First-principles data

a-InGaZnO$_4$ (low density, 4.75 g/cc), O atom (neighbours Ga at 1.86 Å (which has 4 O), Ga at 1.86 Å (3 O), In at 2.11 Å (5 O); 2.97 Å from the defect) at interstitial H (charge -1; as H on metal; nearest metals Ga at 1.5 Å and In at 3.3 Å) | HSE06 on r2SCAN geometries (remark: such values missed their lab check; a learned potential made the glass; usually not the lowest form at this charge) | oxygen-17 quadrupolar coupling C_Q: 5.15 MHz | electric field gradient asymmetry parameter: 0.20
amorphous Ga-Zn mixed oxide with a molar Ga-to-Zn ratio of 1:1, O atom (bonded to 2 Ga and 1 Zn; 3.20 Å from the defect) at an O vacancy (charge +2; the missing O was bonded to 2 Ga and 1 Zn; nearest metals Ga at 1.9 Å, Ga at 2.0 Å, Zn at 2.2 Å, Zn at 3.1 Å and Ga at 3.2 Å) | LAK on r2SCAN geometries (remark: such values missed their lab check; a learned potential made the glass) | oxygen-17 quadrupolar coupling C_Q: 4.86 MHz
non-crystalline In–Ga–Zn oxide with [In]:[Ga]:[Zn] = 1:1:4, O atom (bonded to 3 In and 1 Zn at 1.92 to 2.21 Å), pristine, quenched model 2 | r2SCAN with semicore states (remark: such values missed their lab check; a learned potential made the glass) | oxygen-17 quadrupolar coupling C_Q: 2.43 MHz
non-crystalline In–Ga–Zn oxide with [In]:[Ga]:[Zn] = 3:2:1, O atom (bonded to 2 In and 1 Ga; 2.91 Å from the defect) at an O vacancy holding one H (charge +1; as H on metal; the missing O was bonded to 2 In, 1 Ga and 1 Zn; nearest metals Ga at 1.9 Å, Zn at 2.5 Å, In at 2.7 Å, In at 3.1 Å and In at 3.6 Å) | HSE06 on r2SCAN geometries (remark: such values missed their lab check; a learned potential made the glass) | oxygen-17 quadrupolar coupling C_Q: 5.33 MHz
non-crystalline In–Ga–Zn oxide with [In]:[Ga]:[Zn] = 2:2:1, O atom (bonded to 4 In at 2.11 to 2.28 Å), pristine, quenched model 7 | LAK on r2SCAN geometries (remark: such values missed their lab check; a learned potential made the glass; the sign means little, as η is near 1) | oxygen-17 quadrupolar coupling C_Q: 1.96 MHz
amorphous In-Ga mixed oxide with a molar In-to-Ga ratio of 1:1, O atom (bonded to 2 In and 1 Ga at 1.83 to 2.21 Å), pristine, quenched model 3 | r2SCAN with semicore states (remark: such values missed their lab check; a learned potential made the glass) | oxygen-17 quadrupolar coupling C_Q: 4.52 MHz
non-crystalline In–Ga–Zn oxide with [In]:[Ga]:[Zn] = 2:1:2, O atom (bonded to 3 In at 2.01 to 2.15 Å), pristine, quenched model 4 | r2SCAN (remark: such values missed their lab check; a learned potential made the glass) | oxygen-17 quadrupolar coupling C_Q: 4.63 MHz | electric field gradient asymmetry parameter: 0.49
amorphous In-Ga-Zn oxide (In:Ga:Zn = 4:2:3), O atom (bonded to 2 In and 2 Zn; 3.65 Å from the defect) at an O vacancy holding two H (charge +2; as one H on metal and a hydroxyl; the missing O was bonded to 2 In and 2 Ga; nearest metals Ga at 1.8 Å, Ga at 2.2 Å, In at 2.4 Å, In at 2.5 Å and Zn at 3.5 Å) | r2SCAN (remark: such values missed their lab check; a learned potential made the glass) | oxygen-17 quadrupolar coupling C_Q: -1.91 MHz | electric field gradient asymmetry parameter: 0.41
amorphous In-Zn mixed oxide with a molar In-to-Zn ratio of 1:2, O atom (bonded to 2 In and 2 Zn; 3.70 Å from the defect) at an O vacancy (charge +2; the missing O was bonded to 1 In and 3 Zn; nearest metals In at 2.3 Å, Zn at 2.4 Å, Zn at 2.5 Å, Zn at 2.7 Å and Zn at 3.3 Å) | HSE06 on r2SCAN geometries (remark: such values missed their lab check; a learned potential made the glass) | oxygen-17 quadrupolar coupling C_Q: 2.75 MHz
non-crystalline In–Ga–Zn oxide with [In]:[Ga]:[Zn] = 3:1:2, O atom (bonded to 1 Ga and 3 Zn at 1.87 to 2.26 Å), pristine, quenched model 5 | LAK on r2SCAN geometries (remark: such values missed their lab check; a learned potential made the glass) | oxygen-17 quadrupolar coupling C_Q: -3.68 MHz
amorphous Ga-Zn oxide (Ga:Zn = 1:5), O atom (bonded to 1 Ga and 2 Zn; to 4 Zn without the defect; 2.65 Å from the defect) at an O vacancy holding two H (charge 0; as two H on metals; the missing O was bonded to 2 Ga and 1 Zn; nearest metals Ga at 1.7 Å, Zn at 1.9 Å, Ga at 2.9 Å, Zn at 3.4 Å and Zn at 3.6 Å) | LAK on r2SCAN geometries (remark: such values missed their lab check; a learned potential made the glass; includes a lasting rearrangement of the glass) | oxygen-17 quadrupolar coupling C_Q: 4.11 MHz
non-crystalline In–Ga–Zn oxide with [In]:[Ga]:[Zn] = 5:1:3, O atom (bonded to 3 In and 1 Zn at 2.02 to 2.22 Å), pristine, quenched model 2 | r2SCAN with semicore states (remark: such values missed their lab check; a learned potential made the glass) | oxygen-17 quadrupolar coupling C_Q: 2.77 MHz
non-crystalline In–Ga–Zn oxide with [In]:[Ga]:[Zn] = 1:1:2, O atom (bonded to 2 Ga and 1 Zn at 1.82 to 2.01 Å), pristine, quenched model 6 | HSE06 on r2SCAN geometries (remark: such values missed their lab check; a learned potential made the glass) | oxygen-17 quadrupolar coupling C_Q: 5.38 MHz
amorphous In-Ga oxide (In:Ga = 3:1), O atom (bonded to 4 In; 2.69 Å from the defect) at interstitial H (charge +1; as a hydroxyl; nearest metals In at 2.5 Å, In at 2.7 Å, In at 2.7 Å, In at 2.9 Å and In at 3.2 Å) | HSE06 on r2SCAN geometries (remark: such values missed their lab check; a learned potential made the glass) | oxygen-17 quadrupolar coupling C_Q: -2.61 MHz
non-crystalline In–Ga–Zn oxide with [In]:[Ga]:[Zn] = 2:1:1, O atom (bonded to 3 In and 1 Ga; 2.94 Å from the defect) at an O vacancy (charge 0; the missing O was bonded to 2 In and 1 Ga; nearest metals In at 1.6 Å, In at 1.8 Å, In at 2.7 Å, Ga at 2.8 Å and Ga at 3.4 Å) | HSE06 on r2SCAN geometries (remark: such values missed their lab check; a learned potential made the glass) | oxygen-17 quadrupolar coupling C_Q: 4.16 MHz
non-crystalline In–Ga–Zn oxide with [In]:[Ga]:[Zn] = 2:1:3, O atom (bonded to 3 In and 2 Zn; 2.63 Å from the defect) at interstitial H (charge -1; as H on metal; nearest metals Zn at 1.6 Å, Zn at 1.7 Å, In at 2.9 Å, In at 3.1 Å and Zn at 3.3 Å) | HSE06 on r2SCAN geometries (remark: such values missed their lab check; a learned potential made the glass; usually not the lowest form at this charge) | oxygen-17 quadrupolar coupling C_Q: -1.07 MHz
non-crystalline In–Ga–Zn oxide with [In]:[Ga]:[Zn] = 4:1:1, O atom (neighbours In at 2.10 Å (which has 5 O), Zn at 2.15 Å (4 O), In at 2.15 Å (5 O), In at 2.19 Å (6 O); 2.65 Å from the defect) at an O vacancy holding one H (charge +1; as H on metal; the missing O was bonded to 3 In and 1 Ga; nearest metals In at 2.2 Å, In at 2.3 Å, Zn at 2.8 Å, In at 2.8 Å and Ga at 3.3 Å) | LAK on r2SCAN geometries (remark: such values missed their lab check; a learned potential made the glass) | oxygen-17 quadrupolar coupling C_Q: -2.38 MHz | electric field gradient asymmetry parameter: 0.44
non-crystalline In–Ga–Zn oxide with [In]:[Ga]:[Zn] = 5:1:6, O atom (bonded to 1 In and 3 Zn at 1.91 to 2.19 Å), pristine, quenched model 1 | HSE06 on r2SCAN geometries (remark: such values missed their lab check; a learned potential made the glass) | oxygen-17 quadrupolar coupling C_Q: 1.48 MHz
non-crystalline In–Ga–Zn oxide with [In]:[Ga]:[Zn] = 1:3:2, O atom (bonded to 2 Ga and 1 Zn; 3.08 Å from the defect) at an O vacancy holding two H (charge +2; as one H on metal and a hydroxyl; the missing O was bonded to 2 In and 1 Ga; nearest metals Ga at 1.9 Å, In at 2.1 Å, In at 2.2 Å, Ga at 3.2 Å and Ga at 3.2 Å) | HSE06 on r2SCAN geometries (remark: such values missed their lab check; a learned potential made the glass) | oxygen-17 quadrupolar coupling C_Q: 5.98 MHz
amorphous In-Zn mixed oxide with a molar In-to-Zn ratio of 1:5, O atom (bonded to 1 In and 3 Zn at 1.90 to 2.12 Å), pristine, quenched model 2 | r2SCAN (remark: such values missed their lab check; a learned potential made the glass; the sign means little, as η is near 1) | oxygen-17 quadrupolar coupling C_Q: 2.45 MHz | electric field gradient asymmetry parameter: 0.99
non-crystalline In–Ga–Zn oxide with [In]:[Ga]:[Zn] = 1:4:1, O atom (bonded to 1 In and 2 Ga; 3.00 Å from the defect) at interstitial H (charge +1; as a hydroxyl; nearest metals Ga at 2.5 Å, Ga at 2.5 Å, Ga at 2.7 Å, Ga at 2.7 Å and Ga at 2.8 Å) | r2SCAN (remark: such values missed their lab check; a learned potential made the glass) | oxygen-17 quadrupolar coupling C_Q: 5.56 MHz | electric field gradient asymmetry parameter: 0.59
non-crystalline In–Ga–Zn oxide with [In]:[Ga]:[Zn] = 1:2:1, O atom (neighbours Ga at 1.85 Å (which has 4 O), Ga at 1.85 Å (4 O), Ga at 2.04 Å (6 O); 2.68 Å from the defect) at an O vacancy (charge +2; the missing O was bonded to 2 In and 1 Ga; nearest metals In at 2.4 Å, Ga at 2.6 Å, Ga at 2.8 Å, In at 3.0 Å and Ga at 3.2 Å) | LAK on r2SCAN geometries (remark: such values missed their lab check; a learned potential made the glass) | oxygen-17 quadrupolar coupling C_Q: 4.75 MHz | electric field gradient asymmetry parameter: 0.80
non-crystalline In–Ga–Zn oxide with [In]:[Ga]:[Zn] = 1:3:6, O atom (bonded to 2 Ga and 1 Zn; 2.82 Å from the defect) at an O vacancy holding two H (charge 0; as two H on metals; the missing O was bonded to 1 In, 1 Ga and 1 Zn; nearest metals Ga at 2.2 Å, Zn at 2.2 Å, In at 2.3 Å, Zn at 3.3 Å and Zn at 3.5 Å) | LAK on r2SCAN geometries (remark: such values missed their lab check; a learned potential made the glass) | oxygen-17 quadrupolar coupling C_Q: 4.08 MHz
amorphous form of Ga$_2$O$_3$, O atom (bonded to 3 Ga at 1.83 to 1.91 Å), pristine, quenched model 1 | LAK on r2SCAN geometries (remark: such values missed their lab check; a learned potential made the glass) | oxygen-17 quadrupolar coupling C_Q: 5.64 MHz
amorphous In-Ga mixed oxide with a molar In-to-Ga ratio of 2:1, O atom (bonded to 2 In and 1 Ga; 2.62 Å from the defect) at an O vacancy (charge +2; the missing O was bonded to 2 In and 2 Ga; nearest metals Ga at 2.2 Å, In at 2.6 Å, In at 2.7 Å, Ga at 2.7 Å and Ga at 3.4 Å) | r2SCAN (remark: such values missed their lab check; a learned potential made the glass) | oxygen-17 quadrupolar coupling C_Q: 5.72 MHz | electric field gradient asymmetry parameter: 0.48
non-crystalline In–Ga–Zn oxide with [In]:[Ga]:[Zn] = 3:1:1, O atom (bonded to 3 In at 2.09 to 2.14 Å), pristine, quenched model 4 | LAK on r2SCAN geometries (remark: such values missed their lab check; a learned potential made the glass) | oxygen-17 quadrupolar coupling C_Q: 5.27 MHz